Calculated properties

Compound  Symmetry  Case  Theory  Result
Zr3Sc2CaN6  P-1  -  r2SCAN+D3(BJ)-ATM  density of states within about 0.4 eV of the Fermi level 0.200 states/eV per atom
AlCo2Mn  Fm-3m  -  r²SCAN  density of states within about 0.4 eV of the Fermi level 0.738 states/eV per atom; spin polarisation near the Fermi level 24.80 %; largest spin moment on one atom 2.946 μB
ordered Mg0.5Zn1.5LaIn2  P-4m2  neutral In monovacancy (site 1 of 3), 30-atom cell  GGA-PBEsol  density of states within about 0.4 eV of the Fermi level 0.422 states/eV per atom
Au7InGe2  I4/mmm  Ni substitutional on Au (4-fold site), 7.14% Ni  GGA-PBEsol  density of states within about 0.4 eV of the Fermi level 0.382 states/eV per atom
V2BaP2  I4/mmm  -  r²SCAN  density of states within about 0.4 eV of the Fermi level 0.644 states/eV per atom
Hf3CaN4  P63/mmc  Zr substitutional on Hf (site 1 of 2), 5.56% Zr  GGA-PBEsol  density of states within about 0.4 eV of the Fermi level 0.233 states/eV per atom
Pd3In2S2  R-3m  neutral In vacancy (6-fold site), 28-atom cell  GGA-PBEsol  density of states within about 0.4 eV of the Fermi level 0.428 states/eV per atom
PdTa2S6  C2/m  Ge substitutional on S (site 3 of 3), 1 in 18  rVV10  density of states within about 0.4 eV of the Fermi level 0.247 states/eV per atom
AlAu3Pd  C2/m  neutral Pd on the Au site (next to 4 Al, 8 Au and 1 Pd), 30-atom cell  r2SCAN+SOC  density of states within about 0.4 eV of the Fermi level 0.299 states/eV per atom
Sr2Pd3ZnSi4  C222  Ni substituting for Pd (4-fold site), 1 in 9  GGA-PBEsol  density of states within about 0.4 eV of the Fermi level 0.415 states/eV per atom
L10 CuAu  -  Si substitutional on Cu, 1 in 16  GGA-PBEsol  density of states within about 0.4 eV of the Fermi level 0.311 states/eV per atom
MoZrSeTe3  P3m1  -  TM  density of states within about 0.4 eV of the Fermi level 0.390 states/eV per atom
In4Cu4Pb5Mg  C2/m  -  BEEF-vdW  density of states within about 0.4 eV of the Fermi level 0.389 states/eV per atom
Rh6WMg  P4/mmm  -  SOGGA  density of states within about 0.4 eV of the Fermi level 0.870 states/eV per atom
Zr3Ta5C8  C2/m  neutral C vacancy (site 3 of 4), 48-atom cell  r²SCAN  density of states within about 0.4 eV of the Fermi level 0.239 states/eV per atom
Cu4MnZr  F-43m  -  r²SCAN  density of states within about 0.4 eV of the Fermi level 0.640 states/eV per atom; spin polarisation near the Fermi level -32.44 %; shear modulus (Hill average) 66.10 GPa; Young's modulus (Hill average) 171.1 GPa; elastic constant C11 216.1 GPa; elastic constant C12 100.0 GPa
WTaSe4  P-6m2  -  rev-vdW-DF2  density of states within about 0.4 eV of the Fermi level 0.390 states/eV per atom
TaCoSi  Pnma  -  HSE12s  density of states within about 0.4 eV of the Fermi level 0.204 states/eV per atom
Mg2RhAu  P4/mmm  neutral Mg-on-Rh antisite, 32-atom cell  HSE  density of states within about 0.4 eV of the Fermi level 0.241 states/eV per atom
W7Ta  P-4m2  neutral W monovacancy (site 1 of 3), 32-atom cell  HSE  density of states within about 0.4 eV of the Fermi level 0.509 states/eV per atom
AlAu3Pd4  I4/mmm  neutral Au monovacancy (next to 4 Al and 8 Pd), 32-atom cell  vdW-DF3-opt2  density of states within about 0.4 eV of the Fermi level 0.401 states/eV per atom
Sn3Nb2  Cmce  -  r²SCAN  density of states within about 0.4 eV of the Fermi level 0.536 states/eV per atom
ScHfTi6  Amm2  -  GGA-PBEsol  density of states within about 0.4 eV of the Fermi level 1.152 states/eV per atom
NbPd5Zn  P4/mmm  neutral Pd vacancy (11-fold site), 28-atom cell  r2SCAN-L  density of states within about 0.4 eV of the Fermi level 0.275 states/eV per atom